Computed values

formula	case	theory	remark	result
reaction TaBr5(g) + 9 SiH2I2(g) → TaSi2(s) + 9/2 SiI4(g) + 5/2 SiBr2(g) + 9 H2(g)	-	ωB97M(2) with measured sublimation enthalpies and rev-vdW-DF2's formation energy of the solid	the same calculation in ωB97M-V missed its lab check	reaction enthalpy at 298 K 1.98 eV
gas-phase reaction TeBr2 + H2O → TeBr(OH) + HBr	-	ωB97M-V//PBE0-D3(BJ)	not checked against measurements; the barrier from the reactants' complex may be much higher	activation enthalpy at 298 K (one step, from separated reactants) 70.3 kJ/mol; Gibbs energy of activation at 298 K and 1 bar (one step, from separated reactants) 114 kJ/mol; Gibbs energy of activation at 500 K and 1 bar (one step, from separated reactants) 145 kJ/mol; Gibbs energy of activation at 700 K and 1 bar (one step, from separated reactants) 175 kJ/mol
alpha-GaN	fluorine at an interstitial site, -1 charge state, 1 × 10²⁰ defects per cm³, excluding scattering by free carriers, isotropic average	HSE06 (partly with r2SCAN force constants) + T-matrix and Boltzmann transport	the same calculation in r2SCAN missed its lab check on dopants that give free carriers; the defect's scattering is probably a little low	lattice thermal conductivity at 300 K (free paths limited by boundaries to 20 nm) 18.6 W/(m K); lattice thermal conductivity at 300 K (free paths limited by boundaries to 100 nm) 45.8 W/(m K); lattice thermal conductivity at 300 K (free paths limited by boundaries to 1000 nm) 95.5 W/(m K)
monoclinic (P21/c) ZrO2 with Al on 12.5% of the cation sites, Ge on 6.25% of the cation sites and compensating vacancies on 3.12% of the O sites	stress-free, one quasi-random Zr26Al4Ge2O62 cell	HSE06 on r2SCAN+rVV10 geometries	not checked against measurements; the polar phase is strongly distorted	highest filled level relative to the polar Pca21 phase's (aligned at the anions) 0.10 eV; lowest empty level relative to the polar Pca21 phase's (aligned at the anions) -0.13 eV